Ir5Rh4 (Immm), (001) surface, 17.1 Å film | rev-vdW-DF2 | vacuum work function: 5.7 eV
(100)-oriented AgIn$_5$Sb surface (I4mm), slab thickness = 8.2 Å | PBEsol (remark: doubtful: the cells may differ in a second way, such as a distortion that only some of them made, so their differences needn't come from the stated change) | vacuum work function: 4.1 eV
(100)-oriented Ti$_5$PtZn$_2$ surface (I4/mmm), slab thickness = 3.8 Å | HSE06 | vacuum work function: 3.9 eV
W2ReS3Se3 (Cm), sheet, 2 layers | r2SCAN+D3(BJ) (remark: doubtful) | vacuum work function: 3.8 eV
(010)-oriented UReB$_4$ surface (Cmmm), slab thickness = 4.6 Å | MS1 | vacuum work function: 3.2 eV
Pd3Ni7 (C2/m), (100) surface, 19.1 Å film | HSE06 | vacuum work function: 4.2 eV
(001)-oriented MgGaAs surface (C2), slab thickness = 7.5 Å | WC (remark: doubtful) | vacuum work function: 3.1 eV
YCoGe2 (Cmcm), (001) surface, 8.2 Å film | PBEsol | vacuum work function: 4.3 eV
(100)-oriented InGaSSe surface (P2/m), slab thickness = 14.2 Å | HISS | vacuum work function: 5.7 eV
(010)-oriented MnFe$_2$Ga surface (Immm), slab thickness = 4.0 Å | PBEsol | vacuum work function: 4.5 eV
(010)-oriented ScPtGaAl surface (Cmc2$_1$), slab thickness = 9.7 Å | r2SCAN+SOC | vacuum work function: 3.5 eV
MgOsO4, (010) film, about 13 Å thick ({110} on the underlying tetragonal axes) | PBEsol | vacuum work function: 5.7 eV
(11$\bar{2}$0)-oriented SrPtSb surface (P$\bar{6}$m2), slab thickness = 4.5 Å | MS-B86bl | vacuum work function: 3.6 eV
Hf2Ti2VSe10, As substituting for Se (next to 1 Hf and 2 Ti) in a sheet, 5% As | HSE06 (remark: doubtful) | vacuum work function: 5.8 eV
NbMnCoGa (F-43m), (110) surface, 4.2 Å film | LDA | vacuum work function: 4.3 eV
Ta$_2$BSe$_2$ (R$\bar{3}$m), two-dimensional (2D) nanosheet, 3 ML | TASK (remark: doubtful) | vacuum work function: 5.1 eV
S1 Se1 Te2 Zr2 (Pm), two-dimensional crystal, number of layers: 4 | optB86b-vdW | vacuum work function: 5.0 eV
(101)-oriented Sc$_5$In$_4$Ga surface (P4/mmm), slab thickness = 9.4 Å | r²SCAN | vacuum work function: 3.6 eV
Ti3Pd3Ge2Si, (10-10) film, about 11 Å thick (on the ordered crystal's own axes), with Pt for the outermost Ge | PBEsol | vacuum work function: 4.3 eV
(10$\bar{1}$0)-oriented Sc$_4$RhPd$_2$Ag surface (R$\bar{3}$m), slab thickness = 5.3 Å | PBEsol | vacuum work function: 3.4 eV
(100)-oriented FePt$_2$Ni surface (I$\bar{4}$m2), slab thickness = 3.7 Å | r2SCAN+rVV10 | vacuum work function: 5.1 eV
(11$\bar{2}$0)-oriented CoPt$_3$ surface (R$\bar{3}$m), slab thickness = 5.4 Å | HSE06 | vacuum work function: 5.2 eV
(0001)-oriented Co$_2$PtNi$_3$ surface (R$\bar{3}$m), slab thickness = 6.2 Å | HSE06 (remark: doubtful) | vacuum work function: 4.4 eV
NiAu (P4/nmm), (110) surface, 8.0 Å film | HSE06 (remark: doubtful: the cells may be in different spin or electronic states, so their differences needn't come from the stated change) | vacuum work function: 4.6 eV